* bare Ru(0001), ordered monolayer of the phosphonic acid C6H2F5O3P (R-PO(OH)2 → RPO3H* + ½ H2, R = pentafluorophenyl), 2.65 molecules per nm², 1 per cell: optB88-vdW on rev-vdW-DF2 geometries (remark: not checked against measurements; noisy by about 0.05 eV) work function Φ of the uncoated substrate 5.32 eV
* bare θ-TaN(0001), Ta termination, ordered monolayer of the amine C8H19N (R-NH2 → RNH2*, R = octyl), grafting density 5.38 molecules/nm², 2 per simulation cell: rev-vdW-DF2 (remark: not checked against measurements) work function Φ of the uncoated substrate 5.29 eV
* pristine Al(111), ordered monolayer of the phosphonic acid C11H26NO3P (R-PO(OH)2 → RPO3H* + ½ H2, R = 11-aminoundecyl), grafting density 3.63 molecules/nm², 1 per simulation cell: rev-vdW-DF2 (remark: not checked against measurements) work function Φ of the uncoated substrate 4.30 eV
* pristine Ta(110), ordered monolayer of the amine C6H7N (R-NH2 → RNH2*, R = phenyl), grafting density 4.35 molecules/nm², 2 per simulation cell: optB88-vdW on rev-vdW-DF2 geometries (remark: not checked against measurements; noisy by about 0.05 eV) work function Φ of the uncoated substrate 5.00 eV
* pristine Cu(110), ordered monolayer of the carboxylic acid C5H10O2 (R-COOH → RCOO* + ½ H2, R = butyl), grafting density 3.72 molecules/nm², 1 per simulation cell: rev-vdW-DF2 (remark: not checked against measurements) work function Φ of the uncoated substrate 4.73 eV
* pristine Ir(111), ordered monolayer of the phosphonic acid C11H25O4P (R-PO(OH)2 → RPO3H* + ½ H2, R = 11-hydroxyundecyl), grafting density 3.93 molecules/nm², 1 per simulation cell: rev-vdW-DF2 (remark: not checked against measurements) work function Φ of the uncoated substrate 5.78 eV
* pristine Ag(111), ordered monolayer of the phosphonic acid C12H27O3P (R-PO(OH)2 → RPO3* + H2, R = dodecyl), grafting density 4.63 molecules/nm², 1 per simulation cell: optB88-vdW on rev-vdW-DF2 geometries (remark: not checked against measurements; noisy by about 0.05 eV) work function Φ of the uncoated substrate 4.80 eV